Q: What does PBEsol give for tetragonal CsFrAt2 (space group P4/mmm)?
A: The atomic volume is 50 Å^3/atom.

Task: estimate the LDA result for orthorhombic CdAlInO4 (cadmium aluminum indium oxide) (space group Imma).
Answer: mixing enthalpy with respect to Fd-3m CdAl2O4 and Fd-3m CdIn2O4 30.14 meV per atom

Task: estimate the PBEsol result for W2V3 (space group Fmmm) (on the lattice of Ta2V3).
Answer: D(E) averaged from about 0.2 eV below to about 0.2 eV above E_F 1.083 states/eV per atom

Q: What does ωB97X give for Y2O2Se (space group P-3m1) (-3% uniaxial strain along [11-20], other dimensions held)?
A: The theoretical min. direct gap is 7.828 eV.

Task: estimate the HSE06 result for trigonal Co2Al2Si (cobalt aluminum silicide) (space group P-3m1) (+2% [0001] uniaxial strain).
Answer: D(E) averaged from about 0.2 eV below to about 0.2 eV above E_F 0.417 states/eV per atom, strain energy 3.520 meV per atom and σ (uniaxial, tension positive) 4.654 GPa

Q: What does HISS give for trigonal Mo6BGe2 (space group P-31m)?
A: The atomic volume is 16 Å^3/atom.

Q: What does PBEsol give for tetragonal CaLaCeZn intermetallic (space group I4/mmm)?
A: The magnetization M is 0.3 Bohr magnetons per atom.

Q: What does r2SCAN give for MoSi2-type AlAu2 (biaxially strained by +1% in the (001) plane)?
A: The perpendicular strain ε_⊥ along the (001) normal is -1.179 %.

Task: estimate the r2SCAN result for Ba2ZnCuP2 (space group P-6m2).
Answer: atomic volume 24 Å^3/atom

Task: estimate the HSE06 result for Ca3NbSn2O9 (space group P-3m1) (remark: doubtful: the run may have ended in a false, metastable or unconverged electronic or spin state; without LO-TO splitting).
Answer: highest optical phonon frequency at Γ 866 1/cm

Q: What does evGW0@PBEsol give for orthorhombic Rb4I3BrF4 (space group Amm2)?
A: The theoretical band-gap energy is 4.5 eV.

Q: What does r²SCAN+D4 give for tetragonal ordered Cs0.25K0.25Rb0.5AgTe (space group I4mm)?
A: The ΔE_f is -0.7 eV/atom.

Task: estimate the PBEsol result for rhombohedral La2Ge2Se (space group R-3m) (P = 8 GPa).
Answer: D(E) averaged from about 0.2 eV below to about 0.2 eV above E_F 0.332 states/eV per atom

Task: estimate the HISS+SOC result for L12 titanium trialuminide (remark: doubtful: the k-mesh, or the interpolation on it, may be too coarse).
Answer: D(E) averaged from about 0.2 eV below to about 0.2 eV above E_F 0.451 states/eV per atom and mean Fermi velocity ⟨v_F⟩ 6.049 10⁵ m/s

Task: estimate the r²SCAN+D4 result for matlockite-type BaFCl (space group P4/nmm).
Answer: lowest optical-branch frequency at the BZ center (negative for an imaginary mode) 82.41 1/cm, ⟨ε_∞⟩ 2.828, isotropically averaged refractive index n(λ → ∞) 1.682 and birefringence Δn (n_e − n_o) -0.012
Experiment gives it a refractive index of 1.64 (tetragonal, at 589 nm).

Q: What does PET-OMat-S (machine-learned potential) give for MnP-type palladium monosilicide (space group Pnma) (ε = -3.6% along [001], all other strain components zero)?
A: The lowest optical-branch frequency at the BZ center (negative for an imaginary mode) is 86.98 1/cm.